When PtNb2S6 in C2/m is calculated with r2SCAN+D3(BJ), the shortest distance from Nb to its first shell of neighbours is 2.476 Å and the longest distance from Nb to its first shell of neighbours is 2.607 Å.
We ran r2SCAN meta-GGA on BaSrNb4O12 in P2/m and found that its shortest distance from Nb to its first shell of neighbours is 1.869 Å and its longest distance from Nb to its first shell of neighbours is 2.234 Å.